DFT results

[PBEsol] Mg2 N1 Sc6 (#225), neutral magnesium antisite on the scandium site, 36-atom host supercell, chemical potentials taken from the elemental phases: formation energy = 0.44 eV
[LDA] Al2 B1 In1 N4 (#111), neutral aluminum vacancy defect, 64-atom host supercell, chemical potentials taken from the elemental phases (remark: doubtful: it includes the strain energy of another functional's geometry): formation energy = 7.70 eV